Calculated properties

When KTlCl₄ (I4₁/a, No. 88) is calculated with r2SCAN+rVV10, the enthalpy of formation is -1.42 eV per atom.
When CsAuSeS₂ (C2/c, No. 15) is calculated with r2SCAN+rVV10, the me* is 0.60 m0.